Crystal  Space group  System  Method  Remark  Heat of formation [eV atom⁻¹]
In5Ga3Se5S3  P3m1  -  r²SCAN+D3(BJ)  -  -0.68
ZrTi2N3  C2/m  -  MS2  doubtful: it includes the strain energy of another functional's geometry  -1.79
Sn2Se3  R-3c  -  r2SCAN meta-GGA  doubtful: it includes the strain energy of another functional's geometry  -0.31
SnAs  R3m  sheet, 1 layer  HSE06+D3(BJ)  doubtful: it includes the strain energy of another functional's geometry  0.10